Relaxed structures from a DFT study of these cases:
- an N vacancy with added 2 H near the interface of Si3N4 on the polar faces of GaN
- an N vacancy near the interface of Si3N4 on the polar faces of GaN

They can include metastable forms and reference structures, such as a clean host or a free molecule. Learned potentials proposed many of the starting structures, and made any amorphous part.

A periodic cell (Ga75H23N145Si50, net moment 1 μB), relaxed in r2SCAN:
293
Lattice="11.4786 0 0 -0.4415 11.4701 0 -0.2932 -0.2245 23.9293" pbc="T T T"
H 7.254 10.295 0.021
N 10.167 1.231 0.441
N 0.04 6.63 0.542
N 9.188 4.404 0.683
N 1.693 0.432 0.836
N 6.999 1.962 0.792
N 3.843 2.713 0.839
N 0.769 3.566 0.834
N 6.137 4.979 0.765
N 2.177 8.857 0.827
N 10.547 9.636 0.78
N 4.309 11.091 0.783
N 3.065 5.776 0.858
N 8.311 7.355 0.925
N 5.273 8.079 0.892
N 7.425 10.402 1.01
Ga 8.744 2.496 1.248
Ga 10.142 7.84 1.345
Ga 9.239 10.972 1.315
Ga 6.537 0.271 1.448
Ga 0.41 1.678 1.357
Ga 5.698 3.168 1.404
Ga 10.957 4.874 1.414
Ga 4.758 6.263 1.412
Ga 1.794 7.029 1.361
Ga 0.851 10.182 1.382
Ga 3.379 0.9 1.455
Ga 2.59 4.087 1.463
Ga 7.852 5.56 1.458
Ga 3.926 9.337 1.494
Ga 7.006 8.613 1.559
N 0.365 1.739 3.334
N 8.805 2.498 3.262
N 10.977 4.829 3.331
N 1.705 7.089 3.345
N 10.117 7.845 3.306
N 9.228 10.935 3.294
N 6.544 0.19 3.402
N 3.483 0.944 3.404
N 5.661 3.254 3.363
N 2.579 4.003 3.405
N 7.883 5.545 3.377
N 4.823 6.318 3.381
N 3.922 9.36 3.414
N 0.828 10.121 3.355
N 7.013 8.609 3.462
Ga 1.69 0.448 3.987
Ga 10.101 1.233 3.989
Ga 7.021 1.991 3.956
Ga 3.907 2.731 4.024
Ga 0.812 3.507 3.995
Ga 9.223 4.26 3.97
Ga 6.105 5.025 4.01
Ga 3.034 5.807 3.983
Ga -0.038 6.598 4.005
Ga 8.362 7.332 4.011
Ga 2.133 8.86 4.021
Ga 10.543 9.648 3.967
Ga 7.467 10.421 4.012
Ga 5.244 8.081 4.065
Ga 4.354 11.154 4.056
N 7.017 1.978 5.927
N 9.231 4.261 5.916
N 6.113 5.023 5.947
N 3.034 5.805 5.948
N -0.047 6.574 5.948
N 10.543 9.652 5.923
N 1.697 0.455 5.958
N 10.103 1.218 5.954
N 3.906 2.738 5.973
N 0.819 3.508 5.952
N 8.359 7.333 5.951
N 5.25 8.092 6.003
N 2.146 8.873 5.971
N 7.467 10.4 5.969
N 4.354 11.154 6
Ga 7.89 5.531 6.53
Ga 6.572 0.199 6.6
Ga 3.455 0.96 6.618
Ga 0.39 1.73 6.622
Ga 8.772 2.487 6.581
Ga 5.679 3.234 6.583
Ga 2.585 4.023 6.598
Ga 10.988 4.787 6.585
Ga 4.796 6.296 6.602
Ga 1.723 7.084 6.594
Ga 10.126 7.876 6.573
Ga 7.032 8.607 6.6
Ga 3.911 9.365 6.618
Ga 0.821 10.148 6.62
Ga 9.23 10.906 6.612
N 7.87 5.514 8.446
N 8.764 2.488 8.535
N 5.663 3.216 8.532
N 10.995 4.798 8.542
N 1.733 7.091 8.538
N 10.153 7.916 8.513
N 6.562 0.179 8.562
N 3.456 0.961 8.571
N 0.398 1.733 8.597
N 2.582 4.022 8.558
N 4.8 6.287 8.552
N 7.048 8.592 8.566
N 3.918 9.348 8.56
N 0.837 10.155 8.593
N 9.229 10.909 8.575
Ga 9.204 4.296 9.113
Ga 6.124 4.995 9.142
Ga -0.043 6.612 9.136
Ga 8.404 7.276 9.119
Ga 10.095 1.231 9.192
Ga 6.996 1.97 9.181
Ga 3.894 2.745 9.211
Ga 0.835 3.523 9.239
Ga 3.023 5.803 9.201
Ga 5.266 8.074 9.157
Ga 2.151 8.863 9.225
Ga 7.464 10.386 9.199
Ga 4.329 11.139 9.176
Ga 1.718 0.45 9.284
Ga 10.564 9.687 9.286
H 7.698 6.829 10.708
N 9.167 4.368 11.044
N 10.062 1.277 11.132
N 6.044 4.91 11.097
N 3.001 5.818 11.149
N -0.061 6.675 11.061
N 5.264 8.059 11.098
N 4.278 11.103 11.116
N 6.983 1.971 11.153
N 3.859 2.751 11.167
N 0.808 3.561 11.236
N 2.156 8.851 11.187
N 7.427 10.442 11.164
N 1.731 0.469 11.268
N 10.629 9.851 11.33
H 8.577 8.216 11.481
Ga 10.937 4.907 11.641
Ga 6.471 0.178 11.718
Ga 8.762 2.579 11.69
Ga 7.744 5.538 11.707
Ga 4.793 6.255 11.711
Ga 0.35 1.74 11.849
Ga 5.62 3.177 11.78
Ga 1.685 7.07 11.825
Ga 10.185 8.028 11.753
Ga 6.975 8.662 11.794
Ga 3.938 9.294 11.758
Ga 3.491 0.975 11.865
Ga 2.589 4.068 11.922
Ga 9.138 11.035 11.87
Ga 0.973 10.158 12.023
H 0.203 1.543 13.386
N 6.099 -0.017 13.549
H 3.802 1.129 13.452
N 8.931 2.973 13.543
N 10.8 5.221 13.576
N 8.11 5.821 13.567
N 5.03 6.097 13.607
N 10.027 7.853 13.645
N 1.414 7.14 13.749
N 6.969 8.312 13.655
N 2.948 4.281 13.799
N 4.063 8.68 13.758
N 9.022 0.01 13.934
N 5.566 3.125 13.864
H -0.009 4.55 13.987
N 1.585 9.833 13.971
H 6.543 3.364 14.074
Si 9.158 4.599 14.054
Si 8.418 7.457 14.137
H 4.275 9.617 14.136
Si 5.486 7.604 14.223
Si -0.203 6.849 14.275
H 0.439 2.673 14.444
Si 4.555 4.644 14.357
Si 2.39 8.349 14.494
H 9.325 10.987 14.481
Si 5.574 1.316 14.568
Si 6.957 11.178 14.623
Si 8.821 1.73 14.705
N 0.543 3.413 15.145
N 7.242 1.379 15.271
Si 2.171 3.907 15.267
Si 0.891 10.609 15.257
N 1.51 0.817 15.506
N 9.197 4.361 15.724
N 10.664 10.652 15.678
N 3.362 2.737 15.848
N 4.646 0.45 15.906
N 10.084 1.852 15.903
N 5.689 7.641 15.93
N 8.474 7.856 15.855
N 6.588 10.174 15.933
N -0.381 6.792 16.02
N 4.71 4.827 16.088
Si 10.601 3.477 16.16
N 2.802 8.046 16.183
Si -0.116 0.816 16.28
Si 3.012 1.176 16.282
H 9.041 5.145 16.344
N 1.954 5.253 16.401
Si 7.039 8.586 16.443
Si 9.809 7.587 16.902
Si 4.371 7.927 16.921
N 1.286 10.039 16.9
Si 5.269 10.863 16.924
Si 4.536 3.335 16.981
H 6.419 2.054 17.061
Si 3.449 5.389 17.206
Si 0.502 5.751 17.157
Si -0.369 10.206 17.3
N 4.246 9.578 17.543
N 11.061 4.211 17.607
Si 2.506 9.173 17.608
N 5.693 2.354 17.719
H 6.811 6.047 17.839
N 2.59 1.348 17.93
N 10.306 8.919 17.942
N -0.154 0.324 18.002
N 9.398 6.437 18.09
N 4.061 6.691 18.11
N 6.857 0.118 18.176
N 3.497 3.996 18.2
N 7.091 8.764 18.155
H 2.047 0.607 18.345
N 0.607 6.744 18.593
H 8.736 2.136 18.658
Si 7.927 5.991 18.796
Si 2.672 2.727 18.939
Si 7.374 10.358 18.883
N 9.637 2.204 19.125
Si 10.058 3.884 19.05
Si 5.916 1.271 19.154
N 8.353 4.424 19.333
N 2.106 8.848 19.34
Si 10.36 0.686 19.423
Si 10.567 6.508 19.375
N 8.981 10.67 19.508
Si 10.113 9.295 19.648
Si 6.505 8.122 19.723
Si 4.278 6.272 19.832
Si 1.607 7.265 19.946
N 4.979 -0.068 19.954
N 1.296 3.024 19.963
N 3.812 2.297 20.125
N 10.928 4.972 20.075
N 5.429 4.898 20.17
N 2.566 5.856 20.277
N 7.501 6.857 20.25
N 9.902 7.768 20.32
N 4.897 7.92 20.276
N 6.642 9.751 20.32
N 6.401 2.471 20.369
Si 7.116 4.036 20.437
N 2.144 0.316 20.51
Si 1.124 4.649 20.613
N -0.027 9.887 20.603
Si 1.719 10.061 20.589
Si 3.777 0.736 20.799
Si 4.897 3.364 20.758
Si 4.783 9.734 20.807
N 10.99 0.934 21.136
Si 1.131 1.595 21.055
H -0.387 10.702 21.117
Si 8.697 7.37 21.474
H 0.166 8.23 21.525
N 0.707 7.366 21.565
N 3.14 9.874 21.68
Si 7.263 10.094 21.919
N 8.365 0.284 22.148
N 7.367 4.299 22.174
N 0.775 4.827 22.322
N 8.208 8.745 22.322
N 4.52 3.634 22.416
N 9.55 6.025 22.364
N 5.533 10.144 22.407
H 7.566 0.822 22.507
N 4.08 0.936 22.476
Si 9.806 1.257 22.501
N 1.679 2.299 22.536
N 10.125 3.032 22.52
H 5.499 6.118 22.566
Si -0.159 6.236 22.652
Si 8.973 4.394 22.837
Si 5.79 4.72 22.945
Si 3.431 2.403 23.048
Si 0.384 3.349 23.043
Si 4.054 10.825 22.963
H 1.946 8.632 23.735
H 10.182 9.397 23.688
H 7.962 7.284 23.844
H 5.018 7.911 23.801

A periodic cell (Ga75H23N145Si50, net moment 1 μB), relaxed in r2SCAN:
293
Lattice="11.4786 0 0 -0.4415 11.4701 0 -0.2932 -0.2245 23.9293" pbc="T T T"
H 7.24 10.309 0.02
N 10.165 1.233 0.441
N 0.036 6.631 0.544
N 9.186 4.404 0.684
N 1.688 0.434 0.837
N 6.994 1.967 0.784
N 3.84 2.715 0.839
N 0.765 3.566 0.837
N 6.133 4.981 0.76
N 2.168 8.858 0.827
N 10.543 9.637 0.777
N 4.302 11.094 0.782
N 3.055 5.777 0.853
N 8.305 7.357 0.922
N 5.263 8.081 0.885
N 7.419 10.408 1.008
Ga 8.738 2.498 1.248
Ga 10.137 7.843 1.343
Ga 9.236 10.974 1.311
Ga 6.53 0.278 1.446
Ga 0.406 1.679 1.362
Ga 5.694 3.17 1.404
Ga 10.954 4.875 1.417
Ga 4.75 6.263 1.405
Ga 1.788 7.031 1.367
Ga 0.844 10.185 1.387
Ga 3.371 0.903 1.459
Ga 2.586 4.089 1.466
Ga 7.847 5.561 1.454
Ga 3.916 9.34 1.49
Ga 6.998 8.617 1.55
N 0.359 1.744 3.338
N 8.798 2.501 3.26
N 10.972 4.834 3.332
N 1.696 7.093 3.349
N 10.11 7.85 3.302
N 9.226 10.942 3.287
N 6.531 0.201 3.395
N 3.473 0.949 3.407
N 5.653 3.257 3.36
N 2.572 4.005 3.408
N 7.875 5.548 3.371
N 4.811 6.318 3.371
N 3.907 9.367 3.406
N 0.819 10.126 3.359
N 7.001 8.616 3.453
Ga 1.682 0.451 3.994
Ga 10.094 1.239 3.991
Ga 7.014 1.998 3.958
Ga 3.901 2.735 4.029
Ga 0.805 3.512 4.001
Ga 9.216 4.264 3.967
Ga 6.095 5.029 4.004
Ga 3.024 5.81 3.987
Ga -0.049 6.603 4.011
Ga 8.353 7.337 3.999
Ga 5.225 8.083 4.044
Ga 2.123 8.864 4.026
Ga 10.534 9.65 3.971
Ga 7.46 10.435 3.992
Ga 4.345 11.158 4.056
N 7.01 1.99 5.926
N 9.225 4.267 5.91
N 6.1 5.028 5.938
N 8.342 7.344 5.935
N 10.532 9.652 5.928
N 7.463 10.428 5.938
N 1.689 0.457 5.966
N 10.098 1.228 5.955
N 3.898 2.741 5.979
N 0.81 3.515 5.957
N 3.018 5.81 5.952
N -0.065 6.583 5.955
N 5.219 8.093 5.973
N 2.131 8.878 5.976
N 4.346 11.158 6
Ga 7.879 5.537 6.512
Ga 6.999 8.637 6.53
Ga 6.565 0.21 6.595
Ga 3.449 0.963 6.625
Ga 0.384 1.736 6.628
Ga 8.765 2.496 6.584
Ga 5.672 3.242 6.588
Ga 2.577 4.027 6.604
Ga 10.977 4.794 6.593
Ga 4.785 6.301 6.598
Ga 1.706 7.089 6.603
Ga 10.102 7.88 6.582
Ga 3.9 9.368 6.618
Ga 0.808 10.151 6.631
Ga 9.222 10.915 6.608
N 7.867 5.531 8.421
N 8.759 2.503 8.539
N 5.66 3.226 8.538
N 10.984 4.805 8.55
N 4.791 6.29 8.546
N 1.705 7.095 8.548
N 10.1 7.913 8.53
N 6.979 8.666 8.456
N 6.554 0.199 8.555
N 3.452 0.96 8.583
N 0.399 1.74 8.604
N 2.577 4.026 8.564
N 3.904 9.352 8.563
N 0.82 10.152 8.606
N 9.229 10.921 8.569
Ga 8.297 7.359 9.044
Ga 9.188 4.318 9.12
Ga 6.132 5.006 9.149
Ga 5.264 8.081 9.143
Ga 10.092 1.243 9.191
Ga 6.994 1.978 9.19
Ga 3.892 2.75 9.213
Ga 0.827 3.534 9.246
Ga 3.011 5.812 9.201
Ga -0.079 6.625 9.156
Ga 2.144 8.865 9.231
Ga 7.457 10.407 9.18
Ga 4.334 11.14 9.178
Ga 1.712 0.449 9.293
Ga 10.544 9.68 9.304
H 7.639 6.729 10.523
N 10.076 1.294 11.133
N 9.159 4.382 11.057
N 6.053 4.89 11.104
N -0.148 6.72 11.078
N 5.41 8.03 11.083
N 7.468 10.402 11.15
N 4.309 11.084 11.126
N 6.994 1.945 11.164
N 3.859 2.742 11.177
N 0.806 3.578 11.243
N 2.99 5.835 11.151
N 2.206 8.844 11.191
N 1.743 0.459 11.291
N 10.63 9.827 11.344
Ga 7.402 8.427 11.526
Ga 10.925 4.93 11.647
Ga 6.518 0.123 11.726
Ga 8.765 2.587 11.696
Ga 4.813 6.254 11.675
Ga 4.034 9.244 11.724
Ga 3.518 0.955 11.84
Ga 5.632 3.162 11.774
Ga 7.754 5.569 11.751
Ga 1.635 7.086 11.809
Ga 9.929 8.039 11.764
Ga 9.16 11.039 11.832
Ga 0.36 1.751 11.856
Ga 2.59 4.079 11.918
Ga 0.979 10.125 12.018
H 0.209 1.557 13.393
H 3.943 1.154 13.475
N 6.139 -0.035 13.567
N 8.941 2.98 13.551
N 10.793 5.22 13.593
N 5.036 6.063 13.587
N 6.984 8.221 13.603
N 8.072 5.791 13.675
N 1.423 7.126 13.747
N 10.043 7.852 13.693
N 5.569 3.122 13.85
N 2.95 4.264 13.798
N 4.08 8.653 13.75
H 6.965 9.21 13.826
N 9.018 0.04 13.97
H -0.015 4.543 13.99
N 1.601 9.824 13.974
H 6.542 3.35 14.08
Si 9.162 4.588 14.095
H 4.295 9.592 14.124
Si 8.478 7.392 14.19
Si 5.439 7.544 14.229
Si 4.559 4.613 14.347
Si -0.188 6.843 14.283
Si 5.497 1.304 14.518
H 0.442 2.667 14.45
Si 2.395 8.337 14.487
H 9.328 11.018 14.503
Si 8.822 1.762 14.729
Si 6.968 11.282 14.69
N 0.553 3.402 15.156
N 7.221 1.438 15.294
Si 2.178 3.899 15.268
Si 0.899 10.595 15.258
N 1.514 0.805 15.505
N 10.673 10.638 15.685
N 3.373 2.721 15.844
N 9.215 4.332 15.761
N 4.634 0.423 15.903
N 10.093 1.845 15.923
N 5.697 7.644 15.921
N 8.478 7.862 15.879
N 6.6 10.165 15.916
N -0.369 6.781 16.035
N 4.717 4.815 16.079
Si 10.625 3.463 16.185
N 2.812 8.037 16.177
Si -0.109 0.803 16.282
Si 3.011 1.163 16.287
H 9.045 5.112 16.382
N 1.963 5.247 16.402
Si 7.046 8.581 16.47
Si 9.827 7.583 16.916
Si 4.375 7.917 16.923
N 1.296 10.03 16.904
Si 5.261 10.85 16.921
H 6.412 2.034 17.044
Si 4.544 3.323 16.978
Si 3.46 5.378 17.202
Si 0.515 5.743 17.169
Si -0.358 10.199 17.307
N 4.254 9.563 17.548
N 11.086 4.204 17.627
Si 2.511 9.162 17.612
N 5.694 2.335 17.713
H 6.822 6.042 17.843
N 2.584 1.346 17.932
N -0.145 0.315 18.007
N 10.317 8.914 17.954
N 9.407 6.431 18.1
N 4.075 6.68 18.108
N 6.855 0.103 18.168
N 3.506 3.988 18.195
N 7.089 8.759 18.169
H 2.035 0.609 18.347
N 0.616 6.739 18.603
H 8.75 2.136 18.651
Si 7.935 5.986 18.804
Si 2.675 2.724 18.939
Si 7.375 10.354 18.892
Si 5.917 1.264 19.148
N 9.645 2.199 19.129
Si 10.069 3.879 19.062
N 8.362 4.419 19.339
N 2.112 8.843 19.344
Si 10.365 0.68 19.427
Si 10.576 6.504 19.386
N 8.983 10.665 19.511
Si 6.507 8.117 19.737
Si 10.117 9.291 19.657
Si 4.285 6.264 19.834
N 4.981 -0.075 19.953
N 1.304 3.022 19.968
Si 1.615 7.261 19.955
N 3.82 2.291 20.118
N 10.934 4.969 20.087
N 5.436 4.891 20.167
N 2.575 5.851 20.281
N 7.506 6.853 20.257
N 9.907 7.765 20.328
N 4.898 7.913 20.281
N 6.643 9.748 20.327
N 6.407 2.463 20.364
Si 7.123 4.026 20.439
N 2.147 0.313 20.511
Si 1.132 4.646 20.621
N -0.022 9.884 20.611
Si 1.723 10.059 20.592
Si 3.781 0.733 20.798
Si 4.903 3.357 20.756
Si 4.783 9.732 20.811
N 10.993 0.931 21.139
Si 1.135 1.592 21.058
H -0.381 10.7 21.125
Si 8.702 7.367 21.48
H 0.174 8.228 21.531
N 0.713 7.362 21.57
N 3.142 9.872 21.683
Si 7.264 10.092 21.926
N 8.367 0.283 22.149
N 7.369 4.294 22.174
N 0.781 4.825 22.328
N 8.21 8.743 22.324
N 4.521 3.631 22.412
N 9.553 6.022 22.367
N 5.532 10.144 22.41
H 7.568 0.821 22.508
N 4.082 0.936 22.473
Si 9.807 1.256 22.505
N 1.68 2.296 22.539
N 10.126 3.031 22.519
H 5.502 6.115 22.558
Si -0.156 6.233 22.657
Si 8.974 4.391 22.839
Si 5.791 4.718 22.942
Si 3.431 2.402 23.049
Si 0.385 3.347 23.047
Si 4.053 10.826 22.965
H 1.931 8.631 23.735
H 10.183 9.399 23.685
H 7.958 7.287 23.841
H 5.006 7.914 23.795

A periodic cell (Ga75H23N145Si50, charge +2, net moment 1 μB), relaxed in r2SCAN:
293
Lattice="11.4786 0 0 -0.4415 11.4701 0 -0.2932 -0.2245 23.9293" pbc="T T T"
H 7.251 10.286 0.031
N 10.162 1.23 0.446
N 0.034 6.629 0.549
N 9.185 4.403 0.691
N 1.687 0.431 0.847
N 6.995 1.963 0.804
N 3.839 2.713 0.842
N 0.763 3.565 0.84
N 6.132 4.98 0.768
N 2.17 8.856 0.835
N 10.541 9.633 0.789
N 4.303 11.091 0.786
N 3.058 5.776 0.872
N 8.306 7.353 0.937
N 5.269 8.079 0.901
N 7.42 10.399 1.02
Ga 8.741 2.496 1.244
Ga 10.137 7.838 1.348
Ga 9.235 10.97 1.314
Ga 6.531 0.269 1.443
Ga 0.405 1.678 1.355
Ga 5.691 3.169 1.403
Ga 10.953 4.874 1.418
Ga 4.754 6.262 1.41
Ga 1.785 7.03 1.364
Ga 0.844 10.181 1.384
Ga 3.374 0.9 1.453
Ga 2.584 4.084 1.462
Ga 7.847 5.557 1.461
Ga 3.919 9.337 1.492
Ga 7.001 8.611 1.566
N 0.36 1.74 3.338
N 8.801 2.5 3.269
N 10.972 4.832 3.343
N 10.107 7.844 3.321
N 9.225 10.934 3.302
N 6.537 0.191 3.404
N 3.477 0.944 3.408
N 5.655 3.256 3.369
N 2.573 4.002 3.41
N 7.877 5.546 3.39
N 4.816 6.317 3.389
N 1.695 7.09 3.357
N 3.912 9.361 3.417
N 0.818 10.12 3.365
N 7.007 8.609 3.477
Ga 7.016 1.992 3.943
Ga 1.684 0.449 3.978
Ga 10.098 1.234 3.982
Ga 3.901 2.731 4.018
Ga 0.807 3.507 3.99
Ga 9.218 4.26 3.968
Ga 6.098 5.024 4.007
Ga 3.025 5.805 3.974
Ga -0.047 6.601 4.011
Ga 8.355 7.331 4.013
Ga 2.125 8.861 4.018
Ga 10.535 9.645 3.969
Ga 7.461 10.427 3.999
Ga 4.347 11.155 4.049
Ga 5.229 8.082 4.052
N 7.012 1.982 5.925
N 9.226 4.264 5.932
N 10.535 9.642 5.946
N 1.691 0.454 5.961
N 10.102 1.218 5.955
N 3.9 2.739 5.976
N 0.815 3.51 5.956
N 6.108 5.024 5.96
N 3.023 5.806 5.951
N -0.062 6.584 5.973
N 8.345 7.335 5.981
N 5.231 8.094 6
N 2.136 8.874 5.977
N 7.462 10.411 5.966
N 4.347 11.156 6.002
Ga 7.881 5.522 6.516
Ga 6.562 0.207 6.583
Ga 3.448 0.962 6.609
Ga 0.388 1.731 6.612
Ga 8.768 2.479 6.565
Ga 5.671 3.228 6.569
Ga 2.582 4.023 6.589
Ga 10.99 4.787 6.578
Ga 4.782 6.298 6.587
Ga 1.719 7.086 6.59
Ga 10.115 7.878 6.582
Ga 7.001 8.63 6.55
Ga 3.898 9.371 6.607
Ga 0.818 10.152 6.614
Ga 9.226 10.912 6.599
N 8.764 2.485 8.53
N 5.664 3.216 8.53
N 11.003 4.799 8.545
N 7.872 5.522 8.483
N 4.792 6.292 8.55
N 1.717 7.094 8.546
N 7.009 8.623 8.547
N 6.558 0.186 8.556
N 3.453 0.961 8.574
N 0.402 1.733 8.598
N 2.587 4.026 8.56
N 10.092 7.904 8.591
N 3.906 9.352 8.56
N 0.824 10.148 8.598
N 9.229 10.913 8.57
Ga 8.319 7.313 8.93
Ga 9.23 4.272 9.083
Ga 6.098 4.99 9.117
Ga -0.047 6.606 9.139
Ga 5.237 8.078 9.14
Ga 10.103 1.231 9.183
Ga 6.997 1.971 9.169
Ga 3.894 2.743 9.203
Ga 0.847 3.518 9.23
Ga 3.015 5.805 9.197
Ga 2.143 8.866 9.22
Ga 7.466 10.415 9.171
Ga 4.328 11.142 9.164
Ga 1.718 0.448 9.279
Ga 10.558 9.705 9.289
H 8.001 6.953 10.814
N 9.225 4.333 11.028
N 10.085 1.271 11.128
N 7.001 1.964 11.149
N 6.095 4.932 11.087
N -0.095 6.69 11.068
N 5.326 8.045 11.09
N 7.47 10.44 11.146
N 4.295 11.095 11.108
N 3.885 2.759 11.168
N 0.836 3.561 11.238
N 3.018 5.83 11.157
N 2.175 8.846 11.185
N 1.746 0.462 11.274
N 10.625 9.847 11.335
Ga 10.98 4.899 11.632
Ga 7.83 5.491 11.561
Ga 6.481 0.172 11.715
Ga 8.78 2.55 11.682
Ga 4.816 6.251 11.708
Ga 7.024 8.698 11.74
Ga 3.963 9.286 11.744
Ga 5.645 3.176 11.778
Ga 1.68 7.078 11.819
Ga 10.152 8.051 11.761
Ga 3.511 0.973 11.855
Ga 0.371 1.739 11.852
Ga 2.611 4.07 11.925
Ga 9.162 11.047 11.89
Ga 0.998 10.152 12.033
H 0.203 1.544 13.386
N 6.106 -0.05 13.539
H 3.852 1.132 13.45
N 8.923 2.957 13.538
N 10.767 5.225 13.566
N 8.085 5.799 13.568
N 5.149 6.051 13.609
N 10.022 7.827 13.635
N 6.997 8.263 13.578
N 1.406 7.131 13.741
N 4.067 8.652 13.736
N 2.956 4.31 13.799
H 7.105 5.617 13.847
N 9.032 -0.002 13.935
N 5.571 3.114 13.853
H -0.05 4.54 13.999
N 1.588 9.823 13.967
H 6.549 3.308 14.092
Si 9.195 4.544 14.073
H 4.28 9.588 14.121
Si 8.447 7.543 14.17
Si 5.485 7.608 14.212
Si -0.192 6.835 14.289
H 0.441 2.671 14.443
Si 4.559 4.619 14.369
Si 2.385 8.339 14.498
H 9.336 10.983 14.494
Si 5.544 1.285 14.55
Si 6.96 11.18 14.626
Si 8.821 1.712 14.712
N 0.533 3.436 15.118
N 7.234 1.374 15.249
Si 2.168 3.915 15.267
Si 0.895 10.605 15.257
N 1.505 0.816 15.495
N 9.191 4.352 15.734
N 10.667 10.639 15.675
N 3.359 2.736 15.832
N 4.637 0.437 15.894
N 10.091 1.847 15.893
N 5.702 7.647 15.907
N 8.475 7.875 15.862
N 6.589 10.168 15.922
N -0.388 6.785 16.018
N 4.72 4.821 16.087
Si 10.609 3.464 16.174
N 2.809 8.038 16.169
Si -0.116 0.802 16.284
Si 3.005 1.176 16.278
H 9.059 5.14 16.357
N 1.956 5.258 16.397
Si 7.035 8.596 16.469
Si 9.817 7.589 16.922
Si 4.376 7.921 16.914
N 1.292 10.03 16.892
Si 5.266 10.862 16.928
Si 4.532 3.326 16.983
H 6.418 2.046 17.063
Si 3.452 5.385 17.211
Si 0.506 5.746 17.169
Si -0.361 10.2 17.305
N 4.25 9.569 17.531
N 11.066 4.209 17.608
Si 2.51 9.168 17.615
N 5.685 2.34 17.713
H 6.814 6.041 17.838
N 2.584 1.351 17.921
N 10.308 8.917 17.946
N -0.152 0.318 17.998
N 9.395 6.429 18.087
N 4.073 6.689 18.102
N 6.849 0.112 18.171
N 3.491 3.989 18.191
N 7.089 8.761 18.165
H 2.061 0.602 18.349
N 0.604 6.746 18.589
H 8.706 2.14 18.728
Si 7.924 5.985 18.804
Si 2.671 2.722 18.943
Si 7.37 10.359 18.893
N 9.644 2.201 19.116
Si 10.057 3.878 19.062
Si 5.903 1.267 19.159
N 8.355 4.42 19.338
N 2.105 8.846 19.337
Si 10.361 0.682 19.427
Si 10.567 6.505 19.382
N 8.98 10.668 19.504
Si 6.503 8.119 19.738
Si 10.109 9.293 19.658
Si 4.281 6.268 19.837
N 4.975 -0.079 19.952
N 1.3 3.021 19.967
Si 1.606 7.263 19.951
N 3.826 2.286 20.11
N 10.932 4.969 20.074
N 5.428 4.893 20.166
N 2.567 5.853 20.268
N 7.499 6.853 20.254
N 9.895 7.765 20.319
N 4.893 7.917 20.277
N 6.641 9.749 20.326
N 6.406 2.466 20.367
Si 7.117 4.031 20.444
N 2.142 0.315 20.504
Si 1.128 4.646 20.62
N -0.029 9.885 20.603
Si 1.717 10.061 20.591
Si 3.776 0.729 20.801
Si 4.898 3.359 20.759
Si 4.778 9.73 20.814
N 10.989 0.93 21.137
Si 1.13 1.591 21.06
H -0.388 10.699 21.121
Si 8.695 7.366 21.482
H 0.165 8.228 21.524
N 0.704 7.362 21.561
N 3.135 9.872 21.681
Si 7.259 10.092 21.928
N 8.362 0.283 22.148
N 7.364 4.297 22.178
N 0.776 4.826 22.326
N 8.206 8.743 22.327
N 4.517 3.631 22.415
N 9.55 6.022 22.367
N 5.528 10.14 22.412
H 7.56 0.827 22.489
N 4.077 0.934 22.476
Si 9.802 1.255 22.503
N 1.675 2.295 22.541
N 10.121 3.03 22.523
H 5.493 6.117 22.567
Si -0.161 6.234 22.655
Si 8.97 4.391 22.841
Si 5.786 4.72 22.946
Si 3.428 2.401 23.05
Si 0.381 3.348 23.046
Si 4.05 10.823 22.966
H 1.936 8.631 23.742
H 10.177 9.391 23.696
H 5.018 7.912 23.811
H 7.956 7.283 23.855
